Simulation summary

1. LaAlO3 (lanthanum aluminum oxide) (space group I4/mcm, No. 140), Ge(Al) defect, 1/8 substitution: DFT (PBE) substitution energy E_sub 6.24 eV
2. In2Al2AsSb3 (space group Pm, No. 6), Te(As) defect (site 1 of 2), 1/4 substitution: r2SCAN meta-GGA theoretical width of the largest electronic gap close to E_F 0.495 eV, theoretical gap between the highest occupied and lowest unoccupied levels 0.000 eV
3. Mg2Zn3O5 (space group I-4m2): DFT (PBEsol) length of lattice vector a 3.237 Å, cell length c 22.65 Å
4. BaFe2Al9 (space group P6/mmm, No. 191): DFT-LDA DOS within ~0.4 eV of E_F 0.594 states/eV per atom
5. ordered Ta0.5Nb0.5N (space group P-6m2, No. 187): DFT (PBEsol) length of lattice vector a 2.952 Å, cell length c 5.536 Å
6. WVO4 (space group Cmmm), (100) surface, 13.3 Å film: DFT (PBE) ⟨d_NN⟩ 1.905 Å, z_max − z_min of the slab's atomic positions 12.79 Å, shortest interatomic distance 1.770 Å
7. VInB2O6 (space group R-3, No. 148): SCAN (remark: doubtful: it includes the strain energy of another functional's geometry) formation energy referenced to the R-3c phases of InBO3 and VBO3 3.001 meV per atom
8. ScCuTe2 (space group P3m1, No. 156), (11-20) face, slab thickness = 6.3 Å: DFT (PBE) ⟨d_NN⟩ 2.656 Å, z_max − z_min of the slab's atomic positions 4.634 Å, shortest interatomic distance 2.563 Å
9. CaSO4 (calcium sulphate) (space group Pmn2_1, No. 31), neutral v(S) defect, supercell of 24 atoms: DFT (PBEsol) mean radial shift ⟨Δr⟩ of the defect's first neighbours (negative if inward) -0.295 Å, maximum change in position of a host atom 0.688 Å
10. ZrSe3 (zirconium triselenide) (space group P2_1/m, No. 11): DFT-LDA (remark: doubtful: it includes the strain energy of another functional's geometry) ΔH_f -1.10 eV per atom
11. InAl2N3 (space group Cmc2_1, No. 36): r2SCAN meta-GGA ΔH_f -1.06 eV per atom
12. Zr2V3Fe (space group R-3m, No. 166): DFT (PBEsol) DOS within ~0.4 eV of E_F 0.992 states/eV per atom
13. CaF2 (space group I4/mmm), neutral F interstitial, under +1.5% of biaxial strain in the (001) plane, 24-atom cell, Ca-rich: MACE-MPA-0+D3(BJ) (machine-learned potential) E_form 5.47 eV
14. Ga2AsN (space group Cm), (010) surface, 10.7 Å film: DFT (PBEsol) electron affinity (EA) 4.01 eV
15. Ga3Al2AsSb4 (space group Cm, No. 8): SevenNet-0 (machine-learned potential) ΔH_f -0.20 eV per atom
16. Al3PAs2 (space group Imm2, No. 44), neutral v(P) defect, supercell of 30 atoms: PBE+D3 net μ_spin per cell 0.999 Bohr magnetons, largest atomic spin magnetic moment 0.071 Bohr magnetons
17. ordered MoS0.25Se1.75 (space group P3m1, No. 156), neutral v(Mo) defect (site 4 of 4), 36-atom simulation cell, with respect to the elemental phases: r2SCAN+D3(BJ) E_form 5.70 eV
18. In4AlGa3S3Se5 (space group Pm, No. 6): DFT-LDA orientationally averaged effective hole mass (harmonic average) 0.191 mₑ, formation energy referenced to the Pm phases of In4Ga4S3Se5 and In4Al4S3Se5 -0.716 meV per atom
19. AlBAs2 (space group P-4m2): PBE+D3 volume 18.3 Å³/atom
20. scheelite-type calcium tungsten oxide, (001) face, slab thickness = 11.5 Å: DFT (PBEsol) electron affinity (EA) 3.62 eV
21. Cd3S2Se (space group P3m1, No. 156), As(Se) defect (site 2 of 2), 25% As-doped: DFT (PBEsol) (remark: doubtful) net μ_spin per cell 0.203 Bohr magnetons, largest atomic spin magnetic moment 0.065 Bohr magnetons
22. Fe3Ag (space group Pm-3m), neutral Fe vacancy, 32-atom cell: DFT (PBEsol) DOS within ~0.4 eV of E_F 0.986 states/eV per atom, spin polarization around the Fermi energy -52.48 %, largest atomic spin magnetic moment 2.670 Bohr magnetons
23. ScTaFeCo (space group P4mm, No. 99), neutral Co(Ta) defect, 32-atom simulation cell, with respect to the elemental phases: r2SCAN meta-GGA (remark: doubtful: it includes the strain energy of another functional's geometry) E_form 1.40 eV
24. HgZnSSe (space group P3m1), neutral Hg vacancy (next to 3 S and 1 Se), 32-atom cell, from the pure elements: r2SCAN+rVV10 (remark: doubtful) E_form 1.82 eV
25. rhombohedral sodium niobium oxide (space group R3c, No. 161), (11-20) face, slab thickness = 5.5 Å: DFT (PBE) ionization potential 5.53 eV
26. Hf2ZrTiO8 (space group I-4, No. 82): WC theoretical band-gap energy 3.43 eV
27. ordered Hf0.5Zr0.5S2 (space group C2/m, No. 12): GLLB-SC (remark: doubtful) CBM effective mass 0.72 mₑ
28. Y2ScAlO6 (space group P-6m2, No. 187), (11-20) face, slab thickness = 3.5 Å: r2SCAN meta-GGA electron affinity (EA) 2.03 eV
29. MnCoP (space group Pnma): MACE-MPA-0 (machine-learned potential) ΔH_f -0.67 eV per atom
30. Li2VAlO4 (space group P2/m), neutral V vacancy, 32-atom cell: DFT (PBE) mean radial shift ⟨Δr⟩ of the defect's first neighbours (negative if inward) 0.139 Å, maximum change in position of a host atom 0.187 Å
31. SrPtZnGa (space group R3m, No. 160), (11-20) face, slab thickness = 4.4 Å: r2SCAN+SOC E_vac − E_F 2.88 eV
32. AlGa2BP4 (space group P-42m, No. 111): DFT (PBEsol) ΔH_f -0.31 eV per atom